First-principles data

formula, space group, functional, remark, mixing energy relative to Hf3N4 and Zr3N4 in the Fd-3m structure [meV atom⁻¹]
Hf2ZrN4, "Fd-3m, cubic", GGA-PBE, doubtful: it includes the strain energy of another functional's geometry, -13.29